D019 GaTi3 was studied in DFT-PBEsol (remark: doubtful), where its density of states within about 0.2 eV of the Fermi level equals 0.733 states/eV per atom. Within DFT-PBE, Ga4AlSb5 (I-4m2) (remark: without LO-TO splitting) is found to have a highest zone-center phonon of 317 cm-1. Within DFT (r2SCAN), GaHgInTe4 (I-4) is found to have a bulk modulus of 27 GPa. Within PBE+D3, Ca3Ge8La (P-4m2) ((100) in-plane biaxial strain of +1%) is found to have a theoretical band gap of 0.00 eV. GeHfSe8Zr2 (P-42m) was studied in SevenNet-l3i5 (machine-learned potential), where its formation energy equals -0.88 eV/atom. AgAl (C2/m) (+1% (100) biaxial strain, out-of-plane dimension fixed) was studied in PET-MAD-S 1.6 (machine-learned potential), where its energy relative to the unstrained cell equals 2.028 meV/atom and its mean in-plane stress, positive in tension equals 1.934 GPa. ordered Ge0.2Si0.8C (P3m1) was studied in DFT-PBE, where its hole mass (harmonic mean over directions) equals 0.573 m_e. Within DFT (LDA), MoN3W2 (Immm) is found to have a volume of 9.8 Å³/atom. PtS2Se2Zr (P-3m1) (+6.75% [1-100]/[11-20] shear strain) was studied in r²SCAN+D3(BJ), where its density of states within about 0.4 eV of the Fermi level equals 0.113 states/eV per atom. Within HSE06@PBE, ordered Ba0.75Sr0.25Te (Pm-3m) (+1% strain applied along the [110] axis) is found to have a theoretical smallest direct gap of 2.162 eV. HfNb2O8Zr (P2/m) was studied in DFT-PBE, where its density equals 7.523 g/cm³, its mean distance to the nearest neighbour equals 2.174 Å, its lattice constant a equals 6.176 Å, its lattice constant b equals 3.566 Å, its lattice constant c equals 6.200 Å and its β of the conventional cell equals 109.4 °. suredaite (PbS3Sn) was studied in PET-OMat-S (machine-learned potential), where its formation energy equals -0.45 eV/atom. Within DFT-PBE, LuYO3 (P3m1) (at 10 GPa) (remark: doubtful) is found to have a theoretical smallest direct gap of 4.794 eV. Within DFT-PBE, Au2InSb (P-6m2) is found to have a density of states within about 0.2 eV of the Fermi level of 0.361 states/eV per atom, a mean Fermi velocity of 9.379 10⁵ m/s, a Drude plasma energy (mean over directions) of 6.282 eV, a Drude plasma energy (in the basal plane) of 6.579 eV, a Drude plasma energy (along c) of 5.643 eV and a resistivity times mean free path, ρλ (mean over directions) of 12.81 10⁻¹⁶ Ω m². Within DFT-PBEsol, ordered CoAs0.5Sb0.5 (Cm) is found to have a theoretical band gap of 0.00 eV. Within DFT-PBE, B4Co3Ni5 (Amm2) (-3% (001) biaxial strain, out-of-plane dimension fixed) (remark: doubtful) is found to have a shortest distance from B to its first shell of neighbours of 1.929 Å.